When Si/Ti-terminated C54-TiSi2(131) with one Si atom 4.6 Å below the surface replaced by Mo (unit cell with a < b < c) is calculated with BEEF-vdW on rescaled rev-vdW-DF2 geometries (remark: the same calculation in rev-vdW-DF2 missed its lab check on pure metals), the reaction energy ΔE for host + Mo(s) → Mo-substituted host + Si(s) is 1.69 eV. When the Ru(10-10) slab with a single Co-for-Ru substitution at 4.6 Å depth is calculated with RPBE on rescaled rev-vdW-DF2 geometries (remark: the same calculation in rev-vdW-DF2 missed its lab check on pure metals; its moment differs between functionals, so its structure may too; a lower magnetic state may have been missed), the formation energy of substitutional Co with respect to elemental solid Ru and ferromagnetic bulk Co is 0.33 eV. When a single Ir-for-Rh substitution in the uppermost atomic plane of Rh(111) is calculated with RPBE on rescaled rev-vdW-DF2 geometries (remark: the same calculation in rev-vdW-DF2 missed its lab check on pure metals), the reaction energy ΔE for host + Ir(s) → Ir-substituted host + Rh(s) is 0.05 eV and the seg. energy (ref. like site at depth 4.3 Å, negative favors this site) is 0.12 eV. When Rh substituted for one Ta atom 0.6 Å beneath the N-terminated (10-11) surface of ε-TaN is calculated with rev-vdW-DF2 (remark: this method missed its lab check on pure metals), the reaction energy ΔE for host + Rh(s) → Rh-substituted host + Ta(s) is 1.67 eV.